ordered PbHf0.5Ti0.5O3 (P4mm, no. 99), neutral missing oxygen atom (next to 1 Hf), 30-atom supercell, referenced to the pure elements
functional: DFT (PBEsol)
remark: doubtful: it includes the strain energy of another functional's geometry
formation energy: 5.2 eV

Sn2GeSi9 (P31m, no. 157), neutral interstitial copper, 36-atom supercell, referenced to the pure elements
functional: AM05
remark: doubtful: it includes the strain energy of another functional's geometry
formation energy: 1.0 eV

In2Cu (Fm-3m, no. 225), neutral missing indium atom, 24-site supercell, μ_Cu at the Cu-rich limit
functional: PW91
remark: doubtful
formation energy: 1.3 eV

Cu3Au-type La3In, neutral missing lanthanum atom, 32-site supercell, μ_In at the In-rich limit
functional: DFT (PBEsol)
remark: doubtful
formation energy: 0.9 eV

ordered Ga1.5Al0.5NAs (Cmm2, no. 35), neutral nitrogen-on-arsenic antisite defect, 32-atom supercell, referenced to the pure elements
functional: DFT (PBEsol)
formation energy: -1.0 eV

Zr3TaC4 (R-3m, no. 166), neutral missing zirconium atom (site 1 of 2), 32-atom supercell, referenced to the pure elements
functional: DFT (r2SCAN)
formation energy: 8.1 eV

ordered Hf0.2Zr0.8Se2 (R-3m, no. 166), neutral missing selenium atom (site 3 of 5), 45-atom supercell, referenced to the pure elements
functional: DFT (r2SCAN)
remark: doubtful: it includes the strain energy of another functional's geometry
formation energy: 0.1 eV

VWSi2C4 (P3m1, no. 156), neutral missing carbon atom (next to 3 Si and 1 V), 32-atom supercell, referenced to the pure elements
functional: DFT (r2SCAN)
remark: doubtful: it includes the strain energy of another functional's geometry
formation energy: 2.5 eV